crystal & system & theory & remark & result \\
\hline
an O vacancy in amorphous In-Ga oxide (In:Ga = 3:1) & mean over sites & DD-PBE0 & a learned potential made the glass; not checked against measurements; leaves out sites that trap nothing, so probably too deep for the whole film; some of its traps are shallow in r2SCAN, and may ionise in a larger cell & transition level ε(2+/0) measured down from the CBM -0.10 eV; (+2/0) charge transition level below the conduction band minimum, after any downhill hop in each charge state -0.32 eV; E$_{CBM}$ − E(+2/0) with both charge states at the same site 0.11 eV \\
polar orthorhombic (Pca21) HfO2 with Ba on 3.12% of the cation sites and compensating vacancies on 1.56% of the O sites & (111) film at +1% biaxial strain, one quasi-random Hf31BaO63 cell, uniform polarization reversal with oxygen crossing the cation planes, through Pbcm & r²SCAN+rVV10 & this method missed its lab check; real films switch at far lower fields & homogeneous-switching coercive field from the path's steepest slope, forward 19.6 MV/cm; ideal coercive field from the steepest point of the switching energy profile, backward 17.7 MV/cm \\
clean (0001) surface of ruthenium & MoO2Cl2 adsorbed on a full inhibitor layer of ethanol (bound by EtOH → C2H5O* + ½ H2; 5.7 per nm²), surface cell area 1.57 nm², p = 10 Pa & transition-state theory on optB88-vdW//r²SCAN+rVV10 & not checked against measurements; the adsorbed precursor is ionized, so this holds only at about one per cell; with estimated vibrations & common logarithm of the fraction of sites occupied by the intact molecule at equilibrium at 400 °C, disregarding reactions -7.3 \\
non-crystalline In–Ga–Zn oxide with [In]:[Ga]:[Zn] = 5:1:3 & O atom (bonded to 3 In and 2 Zn at 2.10 to 2.49 Å), quenched, defect-free, sample ID 2 & LAK on r²SCAN geometries & such values missed their lab check; a learned potential made the glass & NQCC C_Q for ¹⁷O 1.25 MHz \\
layered hexagonal GaN co-doped with 25 cat% Mg and 25 cat% Ti, held flat & 0 GPa, Ga$_{24}$Mg$_{12}$Ti$_{12}$N$_{48}$ quasirandom supercell, single configuration & HSE06 on r²SCAN+rVV10 geometries & not checked against measurements & E − E$_{wz}$ 158.1 meV per formula unit \\
self-trapped holes (peroxide, charge state +2) in amorphous Ga-Zn-O (Ga:Zn = 5:1) & on atoms within a few Å of an O site at the top of the valence band, originally bonded to Ga at 1.90 Å, Ga at 1.90 Å, Zn at 2.07 Å, Ga at 2.29 Å & r²SCAN & a learned potential made the glass; not checked against measurements, and a related check on crystals missed; a single hole may be bound too weakly; one site in one model; the holes would rather be in the valence band & effective electron correlation energy (U) -0.20 eV \\
F at the Σ3 (111)[1-10] symmetric tilt grain boundary (coherent twin) in fcc Cu & substituting for Cu, 3.01 solute atoms per nm² & PBEsol + Landauer transport & the same calculation in r2SCAN missed its lab check on pure metals' clean boundaries; the solute hardly binds there; the solute's site lies off the boundary plane; may not be converged & change in specific resistance relative to the clean grain boundary 0.315 fΩ m²; specific resistance 0.342 fΩ m²; mean electron reflection probability 27.6 %; areal Landauer conductance 0.8071 ×10¹⁵ S/m² \\
dissociative ionization of gaseous CF$_2$Br$_2$ into CF$_2$Br + Br⁺ + 2 e⁻ by electron impact & - & CCSD(T)//ωB97X-D3(BJ) & - & E$_{th}$ (thermochemical, 0 K) 14.39 eV \\
a-HfO$_2$ slab with 6.7 surface OH per nm² & reaction O-H* + Ru(EtCp)2 → O-Ru(EtCp)* + EtCpH (Ru(EtCp)2 = bis(ethylcyclopentadienyl)ruthenium) at a full inhibitor layer of acetic acid (bound by AcOH + OH* → C2H3O2* + H2O; 6.7 per nm²), less one molecule per cell,, surface cell area 1.19 nm², p = 10 Pa & transition-state theory on ωB97M-V//r²SCAN+rVV10 & not checked against measurements; a surface atom is drawn up, over an unknown barrier; an unconfirmed saddle; one patch of a glass that a learned potential made; other bonds change too; with estimated vibrations & log10 of the net rate per site in s⁻¹ at 150 °C, for this reaction in the absence of competing ones -28.1; log10 of the net rate per site in s⁻¹ at 250 °C, for this reaction in the absence of competing ones -23.0; log10 of the net rate per site in s⁻¹ at 350 °C, for this reaction in the absence of competing ones -19.6 \\
gas-phase reaction NbEt5 + NH3 → NbEt4(NH2) + C2H6 & - & PBE0-D3(BJ) & - & size of the imaginary frequency along the reaction coordinate at the transition state 1349 cm^-1; R$_{TS}$(N-H) for bond breaking 1.321 angstrom; R$_{TS}$(Nb-C) for bond breaking 2.469 angstrom; R$_{TS}$(C-H) for bond formation 1.383 angstrom; R$_{TS}$(Nb-N) for bond formation 2.198 angstrom \\
Al at the Mo(110)/TiN(111) coincidence interface with Ti-terminated TiN & one impurity atom per 0.98 nm², near-coincidence match of 14:13 surface cells, in-plane rotation 0.8°, misfit accommodated by straining TiN 0.2% and -2.7% & RPBE & the same calculation in r2SCAN missed its lab check; an idealized interface, with no sites tried inside the TiN & Rice-Wang change in work of separation per solute atom, solute on the TiN fracture surface (negative if embrittling) 0.67 eV \\
bilayer of H-WSTe (S-W-Te from the bottom) on MoSe2 midway between AbA BaB and AbA CbC stacking & stacking sequence read from the bottom up, capital letters denote anions, lattice-matched by strain & rev-vdW-DF2 & not checked against measurements & ΔV (top vacuum − bottom vacuum) 1364.1 mV \\
Mo(110)–amorphous Al$_2$O$_3$–Mo(110) junction with O added at an areal density of 6.2 nm⁻² & Mo atom (bonded to 13 Mo at 2.54 to 3.31 Å; 2.3 Å into the electrode from the electrode's outer plane) in a stack & LAK ΔSCF on r²SCAN geometries & atoms' shifts narrowly missed their lab check; one small model of the interface; the stack has a lower, rebuilt form & Mo 3d5/2 BE (vs. E$_F$, calibrated to one measured line) 228.21 eV; relative Mo 3d binding energy (mean line inside the electrode set to zero) 0.10 eV \\
amorphous Al$_2$O$_3$ with 7.2 F atoms/nm² & surface F atom (bonded to Al, and to In of the adsorbate; 0.7 Å below the adsorbate-free surface's top heavy atom) beside intact adsorbed InMe3, coverage = 0.90/nm2 & r²SCAN on r²SCAN+rVV10 geometries & one small patch, and a learned potential made the glass; the surface is metastable, as it has a lower form; at best metastable, as a reacted form is lower; a bond of the surface opens & net Bader charge of the fluorine atom in the ground state -0.84 e; Bader charge of F with the core hole (hole charge included) -0.05 e \\
non-crystalline In–Ga–Zn oxide with [In]:[Ga]:[Zn] = 2:1:1 & In atom (bonded to 5 O and 1 H; to 6 O without the defect; 1.98 Å from the defect) at an O vacancy holding one H (charge -1; as H on metal; the missing O was bonded to 2 In and 2 Zn; nearest metals Zn at 1.5 Å, In at 2.1 Å, In at 2.2 Å, Zn at 2.4 Å and In at 3.4 Å) & r²SCAN & not checked against measurements; a learned potential made the glass; it may ionize in a larger cell; metals trap two of the electrons, and in HSE06 such forms are almost never as stable as charge +1; without the cell's charged background, about 0.2 eV higher per unit of positive charge; with the core hole its sign may differ & ΔE$_B$(In 1s, initial state) with respect to the pristine-film In average 0.38 eV; initial-state indium 1s core-electron binding energy minus that of the same atom without the defect 0.30 eV \\
gas-phase dissociative ionization e⁻ + MoO2MeCl → Mo(O)MeCl⁺ + O + 2 e⁻ & - & r²SCAN-D4//ωB97X-D3(BJ) & not checked against measurements & E$_{th}$ (thermochemical, 0 K) 14.91 eV \\